Simulation summary

Task: estimate the HSE06 ΔSCF on r²SCAN geometries result for an O atom (neighbours Ga at 1.82 Å (which has 4 O), Ga at 1.86 Å (4 O), Ga at 2.13 Å (5 O); 3.87 Å from the defect) at an O vacancy holding one H (charge -1; as H on metal; the missing O was bonded to 3 Ga; nearest metals Ga at 1.7 Å, Ga at 1.9 Å, Ga at 2.1 Å, Ga at 3.1 Å and Ga at 3.3 Å) in Ga$_2$O$_3$ in the amorphous state (remark: not checked against measurements; a learned potential made the glass; metals trap two of the electrons; includes a lasting rearrangement of the glass; without the cell's charged background, about 0.2 eV higher per unit of positive charge).
Answer: ΔBE(O 1s) relative to the O mean in the defect-free film -0.01 eV

Task: estimate the optB88-vdW//rev-vdW-DF2 result for the reaction CHCOH* → CHCO* + H* on Al/Ru-terminated RuAl(110) (remark: the same calculation in rev-vdW-DF2 missed its lab check).
Answer: activation energy from the adsorbed reactant 0.94 eV and TS energy vs. gas-phase reactant -2.35 eV

Task: estimate the r²SCAN ΔSCF on HSE06 geometries result for an N atom (bonded to 3 Si at 1.66 to 1.80 Å; 2.6 Å from the defect's centre; 4.0 Å into the amorphous Si3N4 from the interface) at interstitial O (charge -2; 3.2 Å into the amorphous Si3N4 from the interface) in a stack of SiO$_2$/Si$_3$N$_4$ (remark: atoms' shifts narrowly missed their lab check; one small model of the interface; not converged with the cell's size).
Answer: N 1s XPS peak shift toward higher binding energy from the average position inside the amorphous Si$_3$N$_4$ before the defect is introduced -1.33 eV

Q: What does HSE06 on r²SCAN+rVV10 geometries give for AcBbA BcCaB-stacked bilayer In$_2$S$_3$ (α-In$_2$Se$_3$ structure) with the tetrahedral sides facing each other (in-plane lattice strained +4% along both axes, site letters run upward, cations lowercase and anions uppercase) (remark: not checked against measurements)?
A: The K-point valence band edge referenced to the upper vacuum level is -7.748 eV, the fraction of the VBM state localized on layer 1 from the bottom is 100 %, the fraction of the VBM state localized on layer 2 from the bottom is 0.00 %, the E$_{CBM}$(Γ) − E$_{vac}$ (top side) is -6.193 eV, the share of the CBM partial charge density in layer 1 from the bottom is 43 % and the share of the CBM partial charge density in layer 2 from the bottom is 57 %.